Computed values

Within DFT (PBEsol), Ti incorporated on the Zr sublattice (Ti(Zr)) (8-fold site) in hexagonal Zr5Pb3 [P6_3/mcm, hexagonal] (substituted fraction x = 1/20) is found to have an energy of substitution of 0.2 eV.
A neutral Sb vacancy (site 2 of 2) in AgAu2InSb2 [P-4m2] (24-atom cell) was studied in hybrid DFT (HSE06), where its mean density of states in a window of roughly ±0.4 eV centred on EF equals 0.308 states/eV per atom.
Within r2SCAN+D3(BJ), the (110) surface plane of tetragonal Au2AgZn [P4/mmm, tetragonal] (8.5 Å thick film) is found to have a calculated energy band gap of 0.0 eV.
CaCuSn [P-62m] was studied in DFT (r2SCAN), where its calculated energy band gap equals 0.0 eV.
The (100) surface of InAlN2 [Pna21] (8.6 Å film) was studied in DFT (PBEsol), where its E_surf equals 1.8 J/m².
The (101) surface plane of tetragonal Pd2AgCu3 [P4/mmm, tetragonal] (11.4 Å thick film) was studied in TM, where its calculated energy band gap equals 0.0 eV.
rhombohedral YZnAsO [R-3m, rhombohedral] was studied in HISS, where its electron band mass equals 0.35 m₀.
The (010) surface plane of monoclinic Pb3S2Se [C2/c, monoclinic] (12.7 Å thick film) was studied in DFT (LDA), where its ionisation energy equals 4.7 eV.
The (010) surface plane of monoclinic CsRbO2Cl [Cm, monoclinic] (7.3 Å thick film) was studied in r2SCAN+D3(BJ) (remark: doubtful: the cells may differ in a second way, such as a distortion that only some of them made, so their differences needn't come from the stated change), where its vacuum work function equals 3.9 eV.
monoclinic Ba2Ir3O8 [C2/m, monoclinic] was studied in MACE-MPA-0 (machine-learned potential), where its Voigt–Reuss–Hill shear modulus equals 25.80 GPa, its VRH-averaged elastic modulus E equals 71.31 GPa, its Voigt-Reuss-Hill Poisson ratio ν_VRH equals 0.382, its vL (polycrystal) equals 4.108 km/s, its transverse acoustic velocity vT in polycrystalline form equals 1.796 km/s and its elastic-constant Debye temperature TD equals 241.4 K.
TiCl2 [Cm] was studied in r2SCAN+D3(BJ), where its volume per atom equals 19 Å^3/atom.
The (100) surface of Mg3Si2 [P43212] (7.8 Å film) was studied in hybrid DFT (HSE06) (remark: doubtful: it includes the strain energy of another functional's geometry), where its E_surf equals 0.7 J/m².
Within r2SCAN+rVV10, the (11-20) surface plane of hexagonal W2MoN3 [P-6m2, hexagonal] (7.1 Å thick film) (remark: doubtful: it includes the strain energy of another functional's geometry) is found to have an E_surf of 2.4 J/m².
Within mBEEF, the (001) surface plane of pyrite palladium pernitride (9.7 Å thick film) is found to have a vacuum work function of 4.3 eV.
A neutral Y-on-In antisite in YNi2In [P63/mmc] (32-atom cell, from the pure elements) was studied in N12 (remark: doubtful: it includes the strain energy of another functional's geometry), where its E_form equals 0.5 eV.
A (100) slab of Ti2MoAl3 (around 8 Å in thickness, indices relative to the ordered structure's axes, outermost Al exchanged for Ga) was studied in DFT (LDA), where its vacuum work function equals 4.3 eV.
Within PET-OMAD-S (machine-learned potential), the (110) surface plane of tetragonal AgIn4 [I4/m, tetragonal] (9.8 Å thick film) (remark: doubtful: the cells may differ in a second way, such as a distortion that only some of them made, so their differences needn't come from the stated change) is found to have an E_surf of 0.5 J/m².
Mn substituting for Ag (site 1 of 2) in Ag2TeS3 [Cc] (1 in 12) was studied in HISS, where its calculated E_gap (HOMO-LUMO) equals 0.820 eV, its total magnetization of the cell equals 4 μ_B and its largest on-site spin moment equals 4.412 μ_B.
tetragonal CuAuAl2Se4 [I-4, tetragonal] was studied in evGW0@PBEsol, where its calculated energy band gap equals 1.5 eV.
Within r2SCAN+D3(BJ)-ATM+SOC, the (11-20) surface of Sc2In3N5 [R3m] (3.5 Å film) is found to have an EA of 2.9 eV.
Within DFT (PBEsol), the (100) surface of MgCd4Se5 [I-4] (19.1 Å film) is found to have an ionisation energy of 5.6 eV.
Within DFT (LDA), a neutral Pd vacancy (site 1 of 2) in Pd2SnTe3Se3 [Cm] (27-atom cell) is found to have a mean density of states in a window of roughly ±0.4 eV centred on EF of 0.483 states/eV per atom.
tetragonal CuNi2AlTe4 [I-4, tetragonal] was studied in BEEF-vdW, where its mean density of states in a window of roughly ±0.4 eV centred on EF equals 0.814 states/eV per atom and its enthalpy of mixing ΔH_mix from the I-42m end members Cu3AlTe4 and Ni3AlTe4 equals 3.001 meV atom⁻¹.
Within BLYP, Hg incorporated on the Ga sublattice (Hg(Ga)) in tetragonal Y2Zn4GaAl3 [P-4m2, tetragonal] (substituted fraction x = 1/4) (remark: doubtful: it includes the strain energy of another functional's geometry) is found to have an energy of substitution of 0.0 eV.
Within optB86b-vdW, a (010) slab of Ca3Pd (around 10 Å in thickness) is found to have a mean density of states in a window of roughly ±0.2 eV centred on EF of 0.672 states/eV per atom.
Within DFT (PBEsol), a neutral In interstitial (In(i)) in monoclinic InCoTiSe3 [P2_1/m, monoclinic] (36 atoms per supercell) is found to have a maximum host-atom displacement of 0.439 angstrom.
Neutral antisite Cr on the Al sublattice (Cr(Al)) in tetragonal ZrCr2Al4 [I4/mmm, tetragonal] (28 atoms per supercell) was studied in DFT (PBEsol), where its mean density of states in a window of roughly ±0.4 eV centred on EF equals 0.711 states/eV per atom.
monoclinic Cu4In2SnSb [Pm, monoclinic] was studied in DFT (PBEsol), where its volume per atom equals 18 Å^3/atom.
Within TPSS, rhombohedral NaRhSe2 [R-3m, rhombohedral] is found to have a calculated energy band gap of 0.7 eV.
Cu8Sb [I4/mmm] was studied in hybrid DFT (HSE06), where its mean density of states in a window of roughly ±0.2 eV centred on EF equals 0.256 states/eV per atom.
A neutral Ge vacancy (V(Ge)) (next to 3 Co, 2 Ge and 6 Pd) in hexagonal PdCoGe [P-62m, hexagonal] (27 atoms per supercell) was studied in DFT (r2SCAN) (remark: not the ground state; doubtful), where its total magnetization of the cell equals 15.29 μ_B.
A neutral Ba vacancy (V(Ba)) in tetragonal BaPt2As2 [I4/mmm, tetragonal] (30 atoms per supercell) was studied in hybrid DFT (HSE06), where its mean density of states in a window of roughly ±0.4 eV centred on EF equals 0.326 states/eV per atom.